Formula	Symmetry	System	Method	Remark	Result
rhombohedral InGaAsP	R3m, #160	electrons in the conduction band	HSE06+SOC	-	max. power factor/τ (T = 300 K) 1.2 ×10¹⁰ W/(m K² s); max. power factor/τ (T = 600 K) 5.5 ×10¹⁰ W/(m K² s); max. power factor/τ (T = 900 K) 14 ×10¹⁰ W/(m K² s)
rhombohedral KLi6TaO6	R-3m, #166	-	r2SCAN	-	K RMS displacement per axis at 298 K 0.122 angstrom; Li RMS displacement per axis at 298 K 0.097 angstrom; Ta RMS displacement per axis at 298 K 0.061 angstrom; O RMS displacement per axis at 298 K 0.080 angstrom
BaSe2O5	P21/c	-	r2SCAN	without LO-TO splitting	highest optical phonon frequency at Γ 875 cm⁻¹
olivine-type NaTmGeO4	-	-	r2SCAN	-	highest LO frequency of the IR-active modes 863 cm⁻¹
BiNiIrO6	P42nm	at 600 K	r2SCAN+U	-	size of cubic forces relative to harmonic forces in per cent for classical thermal motion 19; percent of heat-carrying phonon scattering due to four-phonon processes 9; coherence contribution to lattice thermal conductivity in percent 7
monoclinic SrNiP2O7	P21/c, #14	T/K = 600	r2SCAN+U	-	phonon frequency below which 50% of the heat is carried 58 cm⁻¹; phonon frequency below which 90% of the heat is carried 172 cm⁻¹
monoclinic LiOH·H2O	C2/m, #12	-	r2SCAN+rVV10	-	vibrational contribution to the free energy at 50 K 191 meV per atom; vibrational contribution to the free energy at 100 K 190 meV per atom; vibrational contribution to the free energy at 200 K 186 meV per atom; vibrational contribution to the free energy at 298 K 176 meV per atom; vibrational contribution to the free energy at 600 K 124 meV per atom; vibrational contribution to the free energy at 1000 K 14 meV per atom
cubic MnSc2S4	Fd-3m, #227	-	r2SCAN and PBEsol+U	-	electronic contribution to the dielectric constant 7.26; phonon contribution to the static permittivity 8.08; refr. index 2.69; optical anisotropy Δn 0.000; reflectance in the transparent region below the gap 0.210; electronic polarizability α_e 24.1 Å³ per formula unit
rhombohedral Ag3AsO4	R3c, #161	hole carriers	HSE06+SOC	-	max. power factor/τ (T = 300 K) 17 ×10¹⁰ W/(m K² s); max. power factor/τ (T = 600 K) 24 ×10¹⁰ W/(m K² s); max. power factor/τ (T = 900 K) 25 ×10¹⁰ W/(m K² s)
rhombohedral Mn3GaVSe8	R3m, #160	-	r2SCAN	-	root-mean-square displacement of manganese along the c axis at 298 K 0.114 angstrom; r.m.s. amplitude of thermal vibration of Mn transverse to the c-axis at T = 298 K 0.105 angstrom; root-mean-square displacement of gallium along the c axis at 298 K 0.098 angstrom; r.m.s. amplitude of thermal vibration of Ga transverse to the c-axis at T = 298 K 0.109 angstrom; root-mean-square displacement of vanadium along the c axis at 298 K 0.098 angstrom; r.m.s. amplitude of thermal vibration of V transverse to the c-axis at T = 298 K 0.146 angstrom
cubic In7GaP8	F-43m, #216	-	r2SCAN+rVV10	without LO-TO splitting	highest optical phonon frequency at Γ 343 cm⁻¹
monoclinic BaSrMgSi2O7	P21, #4	hole carriers	r2SCAN+SOC	The holes are so heavy that they may hop rather than move in bands, which the calculation assumes	thermopower at 900 K for a doping level of 1e+18 cm⁻³ 857 μV K⁻¹; thermopower at 900 K for a doping level of 1e+19 cm⁻³ 659 μV K⁻¹; thermopower at 900 K for a doping level of 1e+20 cm⁻³ 460 μV K⁻¹; thermopower at 900 K for a doping level of 1e+21 cm⁻³ 262 μV K⁻¹